Relaxed structures from a DFT study of an adatom of Ti on free-standing monolayer SnSe (puckered)

They can include metastable forms and reference structures, such as a clean host or a free molecule. Learned potentials proposed many of the starting structures, and made any amorphous part.

A slab (Se50Sn50Ti, charge +1, net moment 1 μB), relaxed in r2SCAN+rVV10:
101
Lattice="20.8404 0 0 0 22.4615 0 0 0 19" pbc="T T F"
Se 18.296 20.603 7.298
Sn 16.546 0.095 8.19
Sn 16.741 17.99 8.303
Sn 12.519 17.927 8.439
Sn 12.47 22.445 8.421
Sn 12.525 13.514 8.536
Sn 8.324 17.964 8.537
Ti 20.347 20.511 8.455
Sn 8.327 0.011 8.55
Sn 8.339 4.507 8.587
Sn 12.429 4.558 8.553
Sn 16.518 4.719 8.604
Sn 8.318 9.015 8.599
Sn 12.46 9.005 8.569
Sn 16.693 9.032 8.607
Sn 16.664 13.439 8.553
Sn 0.011 13.466 8.642
Sn 4.177 13.47 8.621
Sn 8.345 13.476 8.57
Sn 4.156 18.017 8.642
Se 14.583 20.613 8.612
Sn 4.158 0.105 8.673
Se 14.552 2.76 8.73
Sn 4.248 4.622 8.686
Sn 0.009 4.703 8.709
Sn 0.024 9.05 8.661
Sn 4.166 9.037 8.66
Se 14.591 16.066 8.707
Se 10.404 20.601 8.744
Se 10.398 2.64 8.809
Se 14.616 7.108 8.826
Se 10.431 11.597 8.814
Se 14.581 11.603 8.813
Se 10.399 16.098 8.78
Se 6.224 2.657 8.886
Se 18.819 2.737 8.949
Se 6.219 7.111 8.883
Se 10.393 7.145 8.853
Se 18.782 7.165 8.917
Se 2.096 11.606 8.939
Se 6.257 11.605 8.872
Se 18.772 11.589 8.883
Se 18.787 16.035 8.86
Se 2.081 16.09 8.89
Se 6.232 16.117 8.853
Se 2.046 20.595 8.911
Se 6.197 20.647 8.861
Se 2.015 2.664 8.978
Se 2.094 7.155 8.966
Sn 20.797 17.781 9.045
Sn 20.736 0.775 9.071
Se 16.761 0.309 10.915
Se 16.871 18.508 10.912
Se 12.547 0.364 11.092
Se 12.58 18.37 11.091
Se 8.36 0.375 11.222
Se 12.496 4.874 11.233
Se 12.512 9.351 11.228
Se 16.635 13.834 11.212
Se 8.383 13.865 11.235
Se 12.531 13.903 11.205
Se 8.362 18.38 11.2
Sn 19.051 20.33 11.162
Se 4.153 0.424 11.34
Se 4.184 4.904 11.343
Se 8.355 4.87 11.259
Se 16.65 4.917 11.269
Se 0 9.386 11.336
Se 4.192 9.388 11.331
Se 8.334 9.367 11.267
Se 16.649 9.383 11.272
Se 4.211 13.844 11.284
Se 20.818 13.874 11.318
Se 4.188 18.355 11.321
Sn 14.747 20.25 11.298
Sn 14.654 2.16 11.359
Se 20.83 4.937 11.382
Sn 14.596 15.794 11.379
Sn 10.499 20.208 11.417
Sn 10.474 2.225 11.47
Sn 10.429 6.747 11.529
Sn 14.535 6.771 11.517
Sn 10.425 11.24 11.484
Sn 14.574 11.261 11.496
Sn 6.297 15.724 11.518
Sn 10.455 15.771 11.459
Sn 6.299 20.244 11.527
Sn 6.303 2.244 11.559
Sn 18.581 2.327 11.64
Sn 2.094 6.807 11.637
Sn 6.315 6.768 11.561
Sn 18.729 6.809 11.59
Sn 2.102 11.246 11.609
Sn 6.268 11.272 11.551
Sn 18.738 11.255 11.559
Sn 2.106 15.691 11.59
Sn 18.683 15.703 11.56
Sn 2.104 20.162 11.599
Se 0.004 0.629 11.679
Sn 2.186 2.426 11.702
Se 0.063 18.197 11.657

A slab (Se50Sn50Ti, charge +1, net moment 1 μB), relaxed in r2SCAN+rVV10:
101
Lattice="20.8404 0 0 0 22.4615 0 0 0 19" pbc="T T F"
Se 2.535 20.605 7.302
Sn 4.284 0.106 8.192
Sn 4.094 18.006 8.307
Sn 8.363 0.001 8.418
Sn 8.31 17.943 8.446
Sn 12.506 0.023 8.544
Sn 8.408 4.573 8.549
Sn 8.309 13.534 8.546
Sn 12.51 17.982 8.538
Ti 0.486 20.517 8.461
Sn 12.5 4.52 8.579
Sn 4.318 4.738 8.604
Sn 4.143 9.049 8.61
Sn 8.375 9.025 8.57
Sn 12.514 9.033 8.599
Sn 4.17 13.453 8.564
Sn 12.485 13.504 8.578
Sn 16.654 13.481 8.628
Sn 20.822 13.476 8.648
Sn 16.677 18.042 8.647
Se 6.251 20.628 8.615
Sn 16.677 0.122 8.669
Se 6.284 2.777 8.728
Sn 16.601 4.625 8.674
Sn 20.824 4.72 8.705
Sn 16.662 9.051 8.66
Sn 20.809 9.065 8.662
Se 6.236 16.085 8.719
Se 10.426 20.616 8.744
Se 10.438 2.654 8.804
Se 6.219 7.125 8.828
Se 6.253 11.619 8.824
Se 10.399 11.624 8.821
Se 10.432 16.115 8.785
Se 14.612 2.666 8.878
Se 2.018 2.752 8.946
Se 14.605 7.137 8.883
Se 2.052 7.182 8.918
Se 10.441 7.163 8.855
Se 2.063 11.602 8.894
Se 14.577 11.627 8.878
Se 18.736 11.619 8.949
Se 2.046 16.05 8.865
Se 14.603 16.138 8.858
Se 18.76 16.118 8.898
Se 18.788 20.604 8.905
Se 14.639 20.659 8.857
Se 18.813 2.684 8.976
Se 18.738 7.17 8.962
Sn 0.109 0.779 9.076
Sn 0.038 17.793 9.051
Se 4.075 0.329 10.917
Se 3.955 18.538 10.914
Se 8.287 0.382 11.088
Se 8.253 18.388 11.097
Se 12.475 0.387 11.215
Se 8.341 4.887 11.23
Se 8.324 9.368 11.231
Se 4.195 13.848 11.224
Se 8.298 13.929 11.215
Se 12.453 13.889 11.244
Se 12.471 18.4 11.201
Sn 1.788 20.371 11.164
Se 16.682 0.439 11.334
Se 4.185 4.935 11.269
Se 12.48 4.881 11.251
Se 16.644 4.923 11.332
Se 4.185 9.396 11.277
Se 12.496 9.393 11.268
Se 16.639 9.4 11.332
Se 20.831 9.398 11.338
Se 0.014 13.888 11.324
Se 16.629 13.869 11.29
Se 16.648 18.376 11.325
Sn 6.083 20.271 11.301
Sn 6.182 2.181 11.357
Se 0.002 4.95 11.378
Sn 6.233 15.814 11.392
Sn 10.333 20.226 11.418
Sn 10.363 2.24 11.466
Sn 6.302 6.786 11.519
Sn 10.408 6.757 11.529
Sn 6.262 11.272 11.505
Sn 10.408 11.262 11.49
Sn 14.539 15.748 11.523
Sn 10.378 15.796 11.465
Sn 14.534 20.265 11.525
Sn 14.532 2.258 11.551
Sn 2.252 2.35 11.637
Sn 2.104 6.824 11.591
Sn 14.517 6.782 11.558
Sn 18.736 6.821 11.633
Sn 2.095 11.265 11.568
Sn 14.563 11.287 11.556
Sn 18.728 11.256 11.618
Sn 2.147 15.715 11.564
Sn 18.728 15.711 11.598
Sn 18.731 20.186 11.597
Se 20.827 0.656 11.684
Sn 18.645 2.45 11.698
Se 20.781 18.233 11.657

A slab (Se50Sn50Ti, charge +1, net moment 3 μB), relaxed in r2SCAN+rVV10:
101
Lattice="20.8404 0 0 0 22.4615 0 0 0 19" pbc="T T F"
Se 18.185 20.417 7.554
Sn 16.462 0.081 7.956
Sn 16.679 17.936 7.987
Ti 20.642 20.599 7.97
Sn 12.414 0.025 8.218
Sn 12.464 17.868 8.23
Sn 16.68 13.463 8.288
Sn 8.338 0.036 8.363
Sn 4.229 0.126 8.442
Sn 8.381 4.577 8.429
Sn 12.425 4.59 8.379
Sn 16.497 4.745 8.372
Sn 16.703 9.032 8.367
Sn 0.022 9.057 8.427
Sn 12.482 9.059 8.389
Sn 0.024 13.463 8.35
Sn 4.194 13.467 8.412
Sn 8.334 13.453 8.393
Sn 12.537 13.538 8.365
Sn 8.318 17.94 8.355
Sn 4.216 18.045 8.393
Se 14.49 20.635 8.371
Se 14.532 2.782 8.528
Sn 0.01 4.709 8.458
Sn 4.351 4.747 8.501
Sn 4.155 9.033 8.457
Sn 8.372 9.091 8.472
Se 14.45 15.93 8.503
Se 18.824 16.126 8.468
Se 10.386 20.615 8.549
Se 14.632 7.115 8.621
Se 10.382 11.511 8.636
Se 14.602 11.636 8.586
Se 18.78 11.608 8.628
Se 2.108 16.136 8.605
Se 10.372 16.057 8.618
Sn 0.049 17.849 8.558
Se 2.292 20.557 8.643
Sn 20.798 0.814 8.702
Se 1.991 2.633 8.72
Se 10.404 2.679 8.66
Se 18.837 2.73 8.655
Se 6.282 2.755 8.716
Se 6.196 7.088 8.7
Se 10.421 7.209 8.694
Se 18.786 7.164 8.68
Se 2.099 11.606 8.695
Se 6.241 11.598 8.698
Se 6.271 16.07 8.666
Se 6.249 20.65 8.668
Se 2.084 7.167 8.761
Sn 18.918 20.34 10.438
Se 16.776 18.437 10.629
Se 16.742 0.323 10.677
Se 12.539 0.382 10.896
Se 16.674 13.897 10.938
Se 12.55 18.358 10.876
Se 8.363 0.398 11.037
Se 16.669 4.905 11.035
Se 12.567 9.392 11.05
Se 16.679 9.403 11.027
Se 20.812 13.924 11.007
Se 8.369 18.369 11.018
Sn 14.672 20.231 11.042
Se 4.196 0.466 11.113
Se 8.387 4.943 11.107
Se 12.513 4.91 11.061
Se 20.82 4.926 11.133
Se 8.281 9.346 11.143
Se 4.153 9.4 11.127
Se 20.826 9.406 11.097
Se 8.373 13.818 11.064
Se 12.482 13.815 11.053
Se 4.169 13.875 11.068
Se 4.23 18.322 11.084
Sn 14.644 2.185 11.152
Se 4.15 4.894 11.16
Sn 14.567 15.749 11.166
Sn 18.714 15.802 11.184
Se 0.043 18.261 11.198
Sn 10.482 20.211 11.219
Se 0.002 0.576 11.325
Sn 10.472 2.235 11.313
Sn 18.622 2.314 11.346
Sn 14.569 6.783 11.316
Sn 10.429 11.248 11.309
Sn 14.62 11.296 11.273
Sn 18.748 11.285 11.31
Sn 6.276 15.712 11.326
Sn 10.426 15.711 11.298
Sn 2.064 15.764 11.311
Sn 2.131 20.15 11.313
Sn 6.309 20.234 11.333
Sn 6.314 2.286 11.38
Sn 2.172 2.405 11.446
Sn 2.076 6.793 11.433
Sn 6.31 6.794 11.388
Sn 10.461 6.797 11.373
Sn 18.732 6.804 11.356
Sn 2.074 11.273 11.372
Sn 6.229 11.267 11.383

A slab (Se50Sn50Ti, charge +1, net moment 3 μB), relaxed in HSE06:
101
Lattice="20.9809 0 0 0 22.5508 0 0 0 19" pbc="T T F"
Se 18.304 20.494 7.618
Sn 16.567 0.071 7.997
Sn 16.815 18.041 8.036
Ti 20.793 20.684 7.962
Sn 12.501 0.033 8.255
Sn 16.799 13.532 8.32
Sn 12.536 17.943 8.26
Sn 8.397 0.046 8.38
Sn 4.261 0.132 8.435
Sn 8.444 4.609 8.447
Sn 12.504 4.618 8.399
Sn 16.58 4.794 8.406
Sn 12.562 9.124 8.425
Sn 16.817 9.08 8.397
Sn 0.025 13.519 8.372
Sn 4.217 13.527 8.432
Sn 8.379 13.509 8.421
Sn 12.651 13.637 8.393
Se 18.965 16.204 8.436
Sn 8.372 18.02 8.376
Sn 4.245 18.114 8.397
Se 14.583 20.716 8.358
Se 14.62 2.813 8.497
Sn 0.003 4.724 8.469
Sn 4.407 4.81 8.512
Sn 0.018 9.104 8.454
Sn 4.181 9.062 8.476
Sn 8.467 9.185 8.497
Se 14.517 15.973 8.455
Sn 0.058 17.91 8.536
Se 10.455 20.706 8.511
Se 10.474 2.693 8.617
Se 18.973 2.735 8.614
Se 14.732 7.148 8.581
Se 18.905 7.204 8.635
Se 10.422 11.531 8.595
Se 2.112 11.653 8.648
Se 14.708 11.709 8.553
Se 18.903 11.659 8.591
Se 6.318 16.134 8.618
Se 10.434 16.126 8.583
Se 2.116 16.199 8.559
Se 2.328 20.639 8.58
Se 6.293 20.738 8.616
Sn 20.932 0.84 8.687
Se 1.976 2.628 8.657
Se 6.336 2.789 8.659
Se 6.223 7.1 8.653
Se 2.091 7.202 8.711
Se 10.498 7.27 8.652
Se 6.272 11.654 8.66
Sn 19.053 20.432 10.49
Se 16.827 0.351 10.712
Se 16.875 18.491 10.68
Se 12.619 0.39 10.931
Se 12.625 18.433 10.906
Se 16.792 13.974 10.97
Se 20.956 13.981 11.026
Se 8.417 18.453 11.037
Sn 14.764 20.303 11.026
Se 8.412 0.406 11.053
Se 4.224 0.483 11.105
Sn 14.726 2.219 11.126
Se 12.586 4.946 11.079
Se 16.771 4.935 11.068
Se 8.447 4.975 11.125
Se 20.956 4.952 11.142
Se 4.176 9.437 11.144
Se 12.654 9.45 11.085
Se 16.789 9.449 11.057
Se 20.963 9.449 11.123
Se 4.192 13.94 11.087
Se 8.422 13.878 11.09
Se 12.556 13.874 11.08
Sn 14.667 15.826 11.122
Se 4.249 18.406 11.083
Se 4.17 4.91 11.174
Se 8.327 9.387 11.171
Sn 14.72 11.359 11.239
Sn 18.853 15.877 11.153
Se 0.042 18.349 11.167
Sn 2.142 20.246 11.25
Sn 10.544 20.301 11.18
Se 20.959 0.582 11.309
Sn 6.35 2.312 11.321
Sn 10.534 2.252 11.27
Sn 18.745 2.333 11.306
Sn 6.352 6.827 11.34
Sn 10.525 6.844 11.33
Sn 14.657 6.822 11.277
Sn 18.857 6.839 11.309
Sn 2.088 11.32 11.325
Sn 6.265 11.31 11.344
Sn 10.495 11.308 11.27
Sn 18.875 11.336 11.273
Sn 2.082 15.827 11.267
Sn 6.314 15.785 11.279
Sn 10.49 15.777 11.262
Sn 6.344 20.326 11.28
Sn 2.175 2.417 11.382
Sn 2.09 6.82 11.382

A slab (Se50Sn50Ti, charge +1, net moment 1 μB), relaxed in HSE06:
101
Lattice="20.9809 0 0 0 22.5508 0 0 0 19" pbc="T T F"
Se 18.4 20.665 7.353
Sn 16.649 0.083 8.192
Sn 16.873 18.085 8.334
Sn 12.602 18 8.478
Ti 20.495 20.61 8.461
Sn 12.554 22.544 8.456
Sn 8.387 0.026 8.584
Sn 8.412 4.544 8.619
Sn 12.51 4.593 8.581
Sn 16.598 4.781 8.633
Sn 8.388 9.083 8.648
Sn 12.54 9.083 8.614
Sn 16.803 9.09 8.641
Sn 8.399 13.547 8.614
Sn 16.781 13.523 8.598
Sn 12.615 13.597 8.58
Sn 8.379 18.047 8.576
Se 14.666 20.694 8.592
Sn 4.187 0.115 8.694
Se 14.637 2.803 8.698
Sn 4.321 4.707 8.722
Sn -0.001 4.75 8.724
Sn 0.02 9.111 8.699
Sn 4.193 9.087 8.695
Sn 0.015 13.528 8.675
Sn 4.208 13.533 8.665
Se 14.666 16.118 8.678
Sn 4.19 18.096 8.665
Se 10.471 20.697 8.716
Se 6.277 2.706 8.849
Se 10.47 2.66 8.783
Se 10.468 7.214 8.827
Se 14.716 7.152 8.795
Se 10.49 11.642 8.788
Se 14.687 11.681 8.791
Se 18.942 16.121 8.84
Se 6.279 16.188 8.831
Se 10.462 16.168 8.762
Se 6.238 20.741 8.832
Se 2.013 2.683 8.918
Se 18.96 2.764 8.894
Se 6.255 7.138 8.852
Se 2.107 7.206 8.93
Se 18.903 7.215 8.878
Se 18.896 11.65 8.856
Se 2.115 11.656 8.911
Se 6.296 11.668 8.855
Se 2.1 16.16 8.87
Se 2.065 20.677 8.883
Sn 20.909 0.845 9.022
Sn 20.968 17.853 9.04
Se 16.855 0.334 10.919
Se 16.98 18.579 10.946
Se 12.633 0.377 11.124
Se 12.656 18.45 11.13
Se 12.606 13.964 11.249
Se 8.415 18.467 11.238
Sn 19.186 20.424 11.187
Se 8.412 0.392 11.253
Sn 14.749 2.192 11.326
Se 8.42 4.912 11.291
Se 12.573 4.917 11.261
Se 16.756 4.951 11.297
Se 8.381 9.412 11.315
Se 12.601 9.416 11.274
Se 16.761 9.437 11.306
Se 4.237 13.912 11.329
Se 8.435 13.93 11.279
Se 16.756 13.915 11.257
Se 20.966 13.933 11.349
Sn 14.69 15.87 11.349
Se 4.214 18.44 11.341
Sn 14.848 20.331 11.272
Se 4.185 0.455 11.354
Sn 10.545 2.243 11.442
Se 4.204 4.929 11.378
Se 20.968 4.977 11.394
Se 4.219 9.433 11.365
Se 20.978 9.436 11.373
Sn 10.52 15.845 11.439
Sn 10.567 20.301 11.388
Sn 6.346 2.28 11.521
Sn 6.36 6.806 11.532
Sn 10.503 6.799 11.503
Sn 14.63 6.814 11.487
Sn 6.305 11.325 11.532
Sn 10.491 11.306 11.457
Sn 14.68 11.331 11.472
Sn 18.865 11.317 11.531
Sn 6.337 15.803 11.495
Sn 18.829 15.784 11.536
Sn 6.336 20.338 11.497
Se 20.967 0.632 11.631
Sn 18.71 2.342 11.58
Sn 2.182 2.442 11.645
Sn 2.102 6.85 11.6
Sn 18.851 6.852 11.55
Sn 2.117 11.3 11.581
Sn 2.125 15.761 11.57
Se 0.061 18.294 11.647
Sn 2.11 20.253 11.571

A slab (Se50Sn50Ti, net moment 2 μB), relaxed in HSE06:
101
Lattice="20.9809 0 0 0 22.5508 0 0 0 19" pbc="T T F"
Ti 0.003 20.71 7.801
Sn 4.18 9.029 7.918
Sn 16.803 9.031 7.917
Sn 8.5 9.211 7.927
Sn 12.485 9.214 7.926
Sn 0.003 13.525 7.911
Sn 4.196 13.549 7.904
Sn 8.322 13.597 7.915
Sn 12.666 13.602 7.919
Sn 16.795 13.553 7.906
Sn 4.231 18.06 7.914
Sn 16.758 18.067 7.916
Sn 8.42 0.043 8.02
Sn 12.564 0.043 8.021
Sn 4.333 0.127 8.03
Sn 16.65 0.132 8.029
Sn 8.47 4.593 8.006
Sn 12.514 4.593 8.007
Sn 4.421 4.807 8.042
Sn 16.556 4.812 8.041
Sn 0.002 9.094 7.959
Se 10.49 11.422 8.008
Sn 8.418 17.988 7.953
Sn 12.564 17.989 7.952
Se 2.519 20.498 8.015
Se 18.468 20.504 8.021
Sn -0.001 4.681 8.089
Se 6.211 7.061 8.097
Se 14.768 7.067 8.099
Se 10.495 7.26 8.115
Se 2.095 11.656 8.101
Se 6.257 11.687 8.051
Se 14.731 11.695 8.054
Se 18.89 11.656 8.104
Se 6.463 15.984 8.085
Se 14.519 15.984 8.086
Se 2.072 16.207 8.115
Se 18.916 16.212 8.114
Se 10.491 2.652 8.247
Se 6.358 2.776 8.215
Se 14.626 2.775 8.217
Se 2.073 7.184 8.181
Se 18.909 7.185 8.179
Se 10.491 16.145 8.152
Se 6.318 20.731 8.218
Se 10.492 20.715 8.172
Se 14.667 20.731 8.217
Se 1.99 2.649 8.336
Se 18.986 2.652 8.341
Sn 0.005 17.906 8.303
Sn 20.976 0.844 8.569
Se 4.177 9.439 10.568
Se 8.283 9.39 10.578
Se 12.697 9.403 10.578
Se 16.805 9.44 10.567
Se 0.001 9.46 10.622
Se 8.48 13.718 10.573
Se 12.497 13.711 10.578
Se 0.004 13.913 10.57
Se 4.209 13.911 10.556
Se 16.779 13.919 10.559
Se 4.351 18.165 10.568
Se 16.631 18.169 10.571
Se 8.417 18.407 10.617
Se 12.564 18.409 10.616
Sn 1.546 20.531 10.59
Sn 19.445 20.543 10.595
Se 8.393 0.409 10.685
Se 12.59 0.409 10.685
Se 4.21 0.516 10.689
Se 16.771 0.513 10.689
Se -0.002 5.019 10.74
Se 4.199 4.975 10.697
Se 8.444 5.028 10.659
Se 12.542 5.025 10.659
Se 16.777 4.985 10.695
Sn 6.273 11.338 10.742
Sn 14.713 11.34 10.744
Sn 10.499 11.448 10.705
Sn 6.397 6.938 10.796
Sn 10.494 6.936 10.806
Sn 14.593 6.934 10.798
Sn 2.106 11.338 10.777
Sn 18.881 11.337 10.78
Sn 10.49 15.618 10.814
Sn 2.108 15.802 10.826
Sn 18.882 15.797 10.824
Sn 6.204 15.904 10.761
Sn 14.789 15.919 10.761
Sn 10.49 20.299 10.831
Sn 6.333 2.33 10.882
Sn 10.492 2.265 10.909
Sn 14.651 2.329 10.885
Sn 2.125 6.888 10.865
Sn 18.857 6.893 10.864
Se 0.01 18.067 10.942
Sn 6.27 20.18 10.861
Sn 14.709 20.184 10.861
Sn 2.292 2.561 11.046
Sn 18.687 2.559 11.053
Se 20.97 0.849 11.199

A slab (Se50Sn50Ti), relaxed in HSE06:
101
Lattice="20.9809 0 0 0 22.5508 0 0 0 19" pbc="T T F"
Se 2.658 20.623 7.133
Sn 4.268 0.063 8.244
Ti 0.688 20.401 8.38
Sn 4.117 18.049 8.534
Sn 8.384 18.028 8.621
Sn 8.418 22.53 8.556
Sn 12.64 0.037 8.682
Sn 12.627 4.507 8.74
Sn 4.23 4.612 8.704
Sn 8.432 4.569 8.694
Sn 8.381 13.616 8.738
Sn 12.634 18.072 8.692
Se 6.297 20.678 8.675
Sn 16.879 0.141 8.764
Sn 0.075 0.523 8.815
Se 6.319 2.737 8.777
Se 10.524 2.658 8.85
Sn 16.732 4.685 8.828
Sn 20.924 4.677 8.79
Sn 8.435 9.024 8.755
Sn 4.204 9.067 8.788
Sn 12.566 9.106 8.8
Sn 20.962 9.087 8.843
Sn 4.233 13.495 8.787
Sn 16.787 13.538 8.829
Sn 12.579 13.577 8.78
Se 6.314 16.142 8.832
Sn 16.857 18.071 8.771
Se 10.527 20.697 8.808
Se 14.764 2.617 8.925
Se 2.039 2.739 8.884
Se 6.306 7.167 8.919
Sn 16.739 9.108 8.864
Sn -0.001 13.517 8.859
Se 10.538 16.197 8.882
Se 19.123 20.627 8.895
Se 14.799 20.761 8.883
Se 18.793 2.863 9.042
Se 2.096 7.213 8.984
Se 10.526 7.152 8.96
Se 18.852 7.216 9.037
Se 14.637 7.255 9.044
Se 2.107 11.641 9.014
Se 6.335 11.665 8.957
Se 10.482 11.732 8.978
Se 14.677 11.676 9.007
Se 2.092 16.047 9.048
Se 18.917 16.125 9.026
Se 14.743 16.213 8.95
Se 18.875 11.654 9.072
Sn 0.098 17.812 9.264
Se 4.084 0.269 10.968
Se 4.039 18.567 11.146
Sn 1.831 20.278 11.077
Se 8.35 0.367 11.217
Se 8.337 18.48 11.266
Se 12.611 18.504 11.342
Se 12.594 0.381 11.352
Se 16.871 0.39 11.418
Sn 6.173 2.136 11.393
Se 12.593 4.834 11.407
Se 4.222 4.909 11.372
Se 8.401 4.854 11.373
Se 8.422 9.391 11.416
Se 4.27 13.881 11.444
Se 8.383 14.033 11.402
Se 12.575 13.995 11.44
Se 16.84 18.49 11.427
Sn 6.158 20.392 11.36
Se 20.913 0.607 11.463
Sn 10.451 2.248 11.505
Sn 2.161 2.268 11.543
Se 0.007 4.95 11.467
Se 16.693 5.023 11.508
Se 0.012 9.423 11.517
Se 4.246 9.414 11.459
Se 16.749 9.437 11.539
Se 12.534 9.485 11.469
Se 0.024 13.911 11.538
Se 16.749 13.919 11.483
Sn 6.303 15.888 11.503
Sn 10.447 20.332 11.476
Sn 14.711 20.388 11.548
Sn 14.703 2.236 11.586
Sn 10.491 6.715 11.615
Sn 2.125 6.793 11.641
Sn 6.323 6.757 11.585
Sn 6.34 11.281 11.627
Sn 10.459 11.335 11.638
Sn 14.671 15.842 11.618
Sn 10.476 15.907 11.559
Sn 18.969 20.271 11.602
Sn 18.843 2.443 11.707
Sn 14.594 6.832 11.702
Sn 18.849 6.836 11.697
Sn 2.136 11.281 11.679
Sn 14.643 11.338 11.679
Sn 18.867 11.28 11.735
Sn 2.178 15.718 11.737
Sn 18.87 15.757 11.722
Se 20.958 18.227 11.867

A slab (Se50Sn50Ti, net moment 2 μB), relaxed in HSE06:
101
Lattice="20.9809 0 0 0 22.5508 0 0 0 19" pbc="T T F"
Ti 20.974 20.709 7.8
Sn 4.178 9.031 7.927
Sn 16.798 9.028 7.932
Sn 8.492 9.212 7.932
Sn 12.478 9.213 7.938
Sn 16.787 13.545 7.909
Sn 20.976 13.523 7.917
Sn 4.183 13.554 7.914
Sn 8.311 13.612 7.927
Sn 12.656 13.591 7.925
Sn 4.212 18.072 7.919
Sn 16.746 18.056 7.911
Sn 8.414 0.046 8.024
Sn 12.557 0.049 8.025
Sn 4.331 0.134 8.032
Sn 16.647 0.133 8.034
Sn 8.463 4.596 8.018
Sn 12.509 4.597 8.018
Sn 20.979 9.092 7.973
Se 10.498 11.426 8.018
Sn 8.415 17.989 7.954
Sn 12.562 17.989 7.954
Se 2.511 20.504 8.018
Se 18.456 20.497 8.003
Sn 0 4.684 8.102
Sn 4.419 4.81 8.053
Sn 16.56 4.807 8.055
Se 6.214 7.072 8.109
Se 14.772 7.06 8.113
Se 10.483 7.26 8.124
Se 2.088 11.656 8.113
Se 6.249 11.699 8.062
Se 14.724 11.684 8.061
Se 18.886 11.653 8.112
Se 6.463 15.982 8.089
Se 14.514 15.983 8.086
Se 2.061 16.214 8.116
Se 18.907 16.21 8.118
Se 6.353 2.776 8.224
Se 14.618 2.777 8.224
Se 2.072 7.185 8.193
Se 18.907 7.182 8.193
Se 10.49 16.145 8.156
Se 6.314 20.734 8.219
Se 10.486 20.718 8.175
Se 14.659 20.737 8.217
Se 18.993 2.646 8.341
Se 1.998 2.66 8.349
Se 10.488 2.657 8.257
Sn 20.973 17.907 8.305
Sn 0.009 0.845 8.57
Se 4.174 9.44 10.577
Se 8.283 9.408 10.583
Se 12.698 9.389 10.59
Se 16.805 9.438 10.582
Se -0.001 9.459 10.635
Se 8.486 13.714 10.587
Se 12.502 13.721 10.584
Se 4.197 13.925 10.566
Se 16.77 13.912 10.559
Se 20.976 13.915 10.575
Se 4.35 18.168 10.573
Se 16.627 18.17 10.566
Se 8.417 18.409 10.618
Se 12.562 18.412 10.617
Sn 19.409 20.516 10.582
Sn 1.513 20.563 10.59
Se 8.388 0.408 10.69
Se 12.584 0.408 10.691
Se 4.207 0.507 10.693
Se 16.768 0.514 10.695
Se 4.207 4.986 10.706
Se 8.436 5.025 10.67
Se 12.534 5.03 10.672
Se 16.782 4.97 10.71
Sn 10.483 11.457 10.712
Se 0.002 5.015 10.753
Sn 6.388 6.937 10.808
Sn 10.483 6.939 10.814
Sn 14.582 6.938 10.809
Sn 2.101 11.336 10.789
Sn 6.267 11.341 10.752
Sn 14.709 11.335 10.752
Sn 18.878 11.336 10.79
Sn 10.491 15.623 10.819
Sn 2.098 15.802 10.826
Sn 18.874 15.801 10.831
Sn 6.188 15.927 10.765
Sn 14.783 15.907 10.761
Sn 10.489 20.304 10.833
Sn 6.325 2.326 10.891
Sn 10.485 2.265 10.918
Sn 14.646 2.329 10.89
Sn 2.125 6.89 10.878
Sn 18.856 6.883 10.878
Se 20.958 18.07 10.944
Sn 6.272 20.185 10.862
Sn 14.705 20.187 10.858
Sn 18.687 2.558 11.05
Sn 2.292 2.554 11.061
Se 0.014 0.845 11.2

A slab (Se50Sn50Ti, net moment 4 μB), relaxed in HSE06:
101
Lattice="20.9809 0 0 0 22.5508 0 0 0 19" pbc="T T F"
Sn 4.205 9.055 7.738
Sn 8.39 9.082 7.718
Sn 12.58 9.051 7.73
Sn 0 13.542 7.732
Sn 4.188 13.546 7.689
Sn 12.594 13.545 7.681
Sn 16.793 13.542 7.728
Sn 8.389 13.593 7.676
Sn 8.387 18.022 7.707
Sn 4.233 18.073 7.747
Sn 12.551 18.07 7.74
Sn 8.389 0.061 7.83
Sn 8.39 4.559 7.809
Sn 12.527 4.601 7.847
Sn 0.003 9.013 7.792
Sn 16.786 9.011 7.789
Sn 16.803 18.117 7.839
Sn 20.972 18.117 7.842
Sn 4.292 0.046 7.869
Sn 12.49 0.039 7.859
Sn 0.28 0.109 7.879
Sn 16.518 0.101 7.867
Sn 4.257 4.608 7.854
Se 10.479 7.181 7.947
Se 2.075 11.66 7.913
Se 6.249 11.658 7.854
Se 10.532 11.663 7.851
Se 14.71 11.666 7.906
Se 18.885 11.669 7.932
Se 6.315 16.108 7.861
Se 10.465 16.111 7.855
Se 2.045 16.255 7.938
Se 14.743 16.261 7.932
Se 6.305 2.664 8.042
Se 10.479 2.663 8.037
Sn 0.001 4.508 8.039
Sn 16.79 4.497 8.037
Se 2.083 7.121 7.99
Se 14.701 7.125 7.985
Se 6.306 7.179 7.95
Se 18.886 16.228 7.985
Se 2.207 20.64 8.033
Se 14.58 20.643 8.022
Se 6.321 20.686 7.991
Se 10.459 20.686 7.987
Se 2.147 2.715 8.139
Se 14.639 2.713 8.131
Se 18.883 7.15 8.069
Se 18.888 21.039 8.246
Se 18.883 2.576 8.552
Ti 18.881 0.446 10.242
Se 8.393 13.864 10.34
Se 4.179 9.432 10.4
Se 12.607 9.435 10.392
Se 16.786 9.438 10.448
Se 8.395 9.502 10.373
Se 0.001 13.911 10.404
Se 4.167 13.935 10.357
Se 12.619 13.936 10.35
Se 16.783 13.913 10.4
Se 4.275 18.329 10.406
Se 12.51 18.326 10.4
Se 8.393 18.354 10.384
Se 4.271 0.404 10.541
Se 8.395 0.396 10.5
Se 12.516 0.397 10.531
Se 4.249 5 10.512
Se 8.396 4.972 10.465
Se 12.54 4.995 10.505
Se 20.975 9.437 10.451
Sn 6.293 11.358 10.527
Sn 10.497 11.364 10.524
Sn 6.292 15.793 10.536
Sn 10.496 15.796 10.53
Se 16.803 18.452 10.54
Se 20.965 18.454 10.543
Se 0.417 0.268 10.597
Se 16.364 0.261 10.582
Sn 6.331 6.87 10.634
Sn 10.464 6.871 10.63
Sn 2.088 11.336 10.585
Sn 14.693 11.343 10.578
Sn 18.88 11.347 10.603
Sn 2.101 15.795 10.593
Sn 14.684 15.8 10.587
Sn 18.881 15.779 10.634
Sn 6.312 20.218 10.646
Sn 10.478 20.221 10.643
Sn 6.345 2.287 10.711
Sn 10.45 2.288 10.706
Se 0.012 4.983 10.685
Se 16.766 4.984 10.682
Sn 2.199 6.938 10.665
Sn 14.585 6.942 10.661
Sn 18.875 6.961 10.745
Sn 2.156 20.338 10.714
Sn 14.628 20.344 10.704
Sn 2.255 2.363 10.804
Sn 14.53 2.366 10.796
Sn 18.88 20.141 10.82
Sn 18.886 3.064 11.324
